* a free-standing (110) film of 3 cation layers cut from monoclinic (P21/c) Hf0.5Zr0.5O2, Hf and Zr in alternate planes, bare: r2SCAN+rVV10 (remark: not checked against measurements; it may have no barrier to the lower form; only metastable) mean bond length of oxygen with 2 cation neighbours on the face of lower vacuum level E_vac 2.02 Å, average QTAIM atomic charge of O coordinated to 2 cations at the surface with the lower vacuum level -1.26 e, mean bond length of oxygen with 3 cation neighbours on the face of lower vacuum level E_vac 2.19 Å, average QTAIM atomic charge of O coordinated to 3 cations at the surface with the lower vacuum level -1.35 e
* substrate-free HfO2 film with a thickness of 8 cation layers, cut parallel to the (101) plane of the polar Pca21 crystal, P ∥ c, F⁻(ads) on the P+ face and H⁺(ads) on the P− face, 1 of each per 36 Å² cell: r2SCAN+rVV10 (remark: not checked against measurements) average bond length d_avg of O coordinated to 2 metal atoms at the surface with negative polarization charge 1.97 Å, average Bader charge of 2-fold cation-coordinated oxygen at the negatively polarized surface -1.25 e, average bond length d_avg of O coordinated to 3 metal atoms at the surface with negative polarization charge 2.13 Å, average Bader charge of 3-fold cation-coordinated oxygen at the negatively polarized surface -1.32 e, average M–OH distance for OH bridging 2 metal centers on the P− side 2.22 Å, avg. Bader partial charge of OH (bound to 2 cations, negative polar surface) -0.70 e